{"formula": "tetrataenite (NiFe)", "case": "input structure: Cmmm, No. 65", "xc": "GGA-PBEsol", "remark": "doubtful: it includes the strain energy of another functional's geometry", "energy relative to the P4mm structure [meV/atom]": -24.73}
{"formula": "cubic BTO", "xc": "GGA-PBE", "remark": "doubtful: it includes the strain energy of another functional's geometry", "energy relative to the P4mm structure [meV/atom]": 7.47}
{"formula": "cubic STO", "sg": "Pm-3m, no. 221", "case": "starting from the Pm-3m structure", "xc": "rigid-ion Morse (force field)", "energy relative to the P4mm structure [meV/atom]": 0.00}
{"formula": "cubic PbTiO3", "sg": "Pm-3m", "case": "started as Pmmm", "xc": "PBE0", "remark": "doubtful: it includes the strain energy of another functional's geometry", "energy relative to the P4mm structure [meV/atom]": 34.41}